First-principles data

Task: estimate the DFT-r2SCAN result for orthorhombic Hf2ZrPdCu2Al3 in Amm2, orthorhombic.
Answer: ρλ along the worst axis 42.5 ×10⁻¹⁶ Ω m²

Task: estimate the DFT-r2SCAN result for monoclinic La2MgRu2 in C2/c, monoclinic.
Answer: ρλ along the worst axis 81.6 ×10⁻¹⁶ Ω m²